Q: What does r2SCAN give for Na2TaBiO6 in R3 (at 2 GPa)?
A: The theoretical smallest direct gap is 2.249 eV.

Task: estimate the evGW0@r2SCAN result for Sr2AuN in R3m.
Answer: theoretical smallest direct gap 1.081 eV

Q: What does PBEsol+U give for GaNbO4 in Cmcm?
A: The theoretical smallest direct gap is 3.862 eV.

Measurements on ZnS (2H, P63mc) at ambient pressure find a band gap of 3.91 eV (2 K, gap at Gamma).
Q: What does r2SCAN give for wurtzite ZnS (at 4 GPa)?
A: The theoretical smallest direct gap is 3.008 eV.

Task: estimate the HSE06 result for K2TiF6 in Fm-3m.
Answer: theoretical smallest direct gap 7.331 eV and median energy of the optical transitions 14.11 eV

Q: What does HSE12 give for SrPbCu2As2 in P-3m1 (remark: doubtful)?
A: The theoretical smallest direct gap is 1.045 eV.

Task: estimate the GW (G₀W₀@HSE06) result for CdIn2SiN4 in I-42m (at 5 GPa).
Answer: theoretical smallest direct gap 2.416 eV

Task: estimate the HSE06 result for MgCdHg2S4 in P3m1.
Answer: theoretical smallest direct gap 1.318 eV

Task: estimate the HSE06 result for Sc2InAlN4 in Cmmm (-3% biaxial strain in the (100) plane).
Answer: theoretical smallest direct gap 1.831 eV

Q: What does HSE06 give for Sn2GeSi7 in R3m?
A: The theoretical smallest direct gap is 0.784 eV and the hole mass (harmonic mean over directions) is 0.176 m_e.

Experiment gives GaP0.6As0.4 (alloy, F-43m) a smallest direct gap of 2.16 eV (polycrystal, 1e+17 carriers per cm³, 300 K, electroreflectance).
Q: What does HSE06 give for Ga5P3As2 in R3m (at the lattice parameters of In5P3As2)?
A: The theoretical smallest direct gap is 0.165 eV.

Q: What does r2SCAN give for Na2MgZrSe4 in P2/m (+1% biaxial strain in (010), no Poisson relaxation)?
A: The theoretical smallest direct gap is 1.034 eV.

Task: estimate the HSE06 result for GeSi4 in I-4m2 (at 0.5 GPa).
Answer: theoretical smallest direct gap 1.047 eV

Q: What does DD-r2SCANH give for Zr3GeO8 in P-43m?
A: The theoretical smallest direct gap is 6.457 eV.

Task: estimate the r2SCAN+D3(BJ) result for Ga4PAsSb2 in Pmm2.
Answer: theoretical smallest direct gap 0.704 eV

Q: What does DD-RSH-CAM give for Ca2AuO2Br in R-3m (-4.5% biaxial strain in (0001), no Poisson relaxation)?
A: The theoretical smallest direct gap is 4.741 eV.

Q: What does PBEsol give for Tl2HSeBr in P21/m (+2.4% biaxial strain parallel to (001))?
A: The theoretical smallest direct gap is 1.387 eV.

Q: What does DD-r2SCANH give for Ga3AlP2As2 in R3m (+3% biaxial strain in the (11-20) plane)?
A: The theoretical smallest direct gap is 1.571 eV.

Task: estimate the WC result for Ga3Al2As4Sb in Imm2.
Answer: theoretical smallest direct gap 0.481 eV

Q: What does PBE0-1/3 give for VNO in I41md (at the lattice parameters of NbNO)?
A: The theoretical smallest direct gap is 3.114 eV.

Q: What does r2SCAN give for Cd3AsClI2 in Pm?
A: The theoretical smallest direct gap is 1.205 eV.

Measurements on unstrained MgTe (zincblende, F-43m) find a band gap of 3.4 eV (direct, low temperature).
Q: What does HSE06 give for rock-salt MgTe (+1% biaxial strain parallel to (001))?
A: The theoretical smallest direct gap is 2.894 eV.

Task: estimate the GW (G₀W₀@r2SCAN) result for Ga4NP2As in P-4m2.
Answer: theoretical smallest direct gap 1.138 eV

Q: What does HSE06 give for Ag2SeI4 in I4/m?
A: The theoretical smallest direct gap is 2.365 eV.